Calculated properties

a 6-atom Ru cluster on bare GaN(10-10), unreacted with the surface
functional: HSE06+D3(BJ)//r2SCAN+rVV10
remark: the same calculation in r2SCAN+rVV10 missed its lab check; a larger cell may hold a lower, longer shape; the program warned about an electronic state; the flat form isn't level
energy of the heaped or upright form less the flat-lying form: 0.56 eV

a 2-atom Sb cluster on α-cristobalite SiO2(101) with 4.9 F per nm², unreacted with the surface
functional: r2SCAN+rVV10
remark: this method missed its lab check
energy of the heaped or upright form less the flat-lying form: 0.05 eV

Al_6 cluster on the clean W-terminated WC(0001) surface, before reaction with the surface
functional: RPBE
remark: the same calculation in r2SCAN+rVV10 missed its lab check; a much lower form may have been missed; a larger cell may hold a lower, longer shape; the heaped form may be barely stable, or a saddle
energy of the heaped or upright form less the flat-lying form: 2.87 eV

a 4-atom Pt cluster on a free monolayer of MoS2, with one top S in 16 missing, unreacted with the surface
functional: DFT-PBEsol
remark: the same calculation in r2SCAN+rVV10 missed its lab check; the flat form isn't level
energy of the heaped or upright form less the flat-lying form: -1.45 eV

a 5-atom Ag cluster on W(110), unreacted with the surface
functional: r2SCAN+rVV10
remark: this method missed its lab check
energy of the heaped or upright form less the flat-lying form: 0.89 eV

Rh6 cluster adsorbed on monolayer MoTe₂, before reaction with the surface
functional: DFT-PBEsol
remark: the same calculation in r2SCAN+rVV10 missed its lab check; rests on an intact structure that is metastable against reacting with the surface; the flat form isn't level
energy of the heaped or upright form less the flat-lying form: -0.63 eV

Cu2 adsorbed on the fluorinated α-Al₂O₃(0001) surface with 15.3 bridging F atoms per nm², before reaction with the surface
functional: HSE06+D3(BJ)//r2SCAN+rVV10
remark: the same calculation in r2SCAN+rVV10 missed its lab check
energy of the heaped or upright form less the flat-lying form: -0.02 eV

6-atom Co cluster on the bare, p(2×2)-reconstructed Si(100) surface with buckled dimers, before reaction with the surface
functional: HSE06+D3(BJ)//r2SCAN+rVV10
remark: the same calculation in r2SCAN+rVV10 missed its lab check; an atom lies within the surface; a larger cell may hold a lower, longer shape; rests on an intact structure that is metastable against reacting with the surface; the program warned about an electronic state; its magnetic state differs between methods; the flat form isn't level
energy of the heaped or upright form less the flat-lying form: -0.45 eV

Cu_5 cluster adsorbed on Pt(111), before reaction with the surface
functional: DFT-PBEsol
remark: the same calculation in r2SCAN+rVV10 missed its lab check
energy of the heaped or upright form less the flat-lying form: 0.85 eV

cluster of 4 W atoms on the clean β-Si₃N₄(0001) surface, before reaction with the surface
functional: r2SCAN+rVV10
remark: this method missed its lab check; the surface is metastable, as it has a lower form; the flat form isn't level
energy of the heaped or upright form less the flat-lying form: -0.48 eV

supported Ir_3 cluster on bare TiC(100), before reaction with the surface
functional: RPBE
remark: the same calculation in r2SCAN+rVV10 missed its lab check
energy of the heaped or upright form less the flat-lying form: 1.46 eV

cluster of 6 Ru atoms on the clean β-Mo₂N(001) surface, before reaction with the surface
functional: DFT-PBEsol
remark: the same calculation in r2SCAN+rVV10 missed its lab check; a larger cell may hold a lower, longer shape; the flat form isn't level
energy of the heaped or upright form less the flat-lying form: -0.21 eV

a 4-atom Al cluster on graphene, unreacted with the surface
functional: r2SCAN+rVV10
remark: this method missed its lab check
energy of the heaped or upright form less the flat-lying form: 0.14 eV

6-atom tungsten nucleus on the clean α-MoO₃(010) surface, before reaction with the surface
functional: rev-vdW-DF2
remark: the same calculation in r2SCAN+rVV10 missed its lab check; an atom lies within the surface; rests on an intact structure that is metastable against reacting with the surface; the flat form may be barely stable, or a saddle; the flat form isn't level
energy of the heaped or upright form less the flat-lying form: -1.08 eV

a 4-atom Ag cluster on monolayer WS2, unreacted with the surface
functional: r2SCAN+rVV10
remark: this method missed its lab check
energy of the heaped or upright form less the flat-lying form: -0.14 eV

Al_4 cluster adsorbed on Rh(111), before reaction with the surface
functional: r2SCAN+rVV10
remark: this method missed its lab check; a larger cell may hold a lower, longer shape; the program warned about an electronic state; the slab's magnetism may be an artefact
energy of the heaped or upright form less the flat-lying form: 1.84 eV